Calculated properties

TASK gives an O vacancy close to the o-Hf0.5Zr0.5O2(100)/a-SiO2 heterointerface (site 5.7 Å inside orthorhombic Hf0.5Zr0.5O2, counted from interface 2, coordinated to 2 Hf and 1 Zr) (remark: one site in one model; a metastable level in HSE06; a nearby site is lower; a lower state of another sort isn't counted; the same calculation in HSE06 missed its lab check) a transition level above valence band of orthorhombic Hf0.5Zr0.5O2 (+1/0) of 3.63 eV.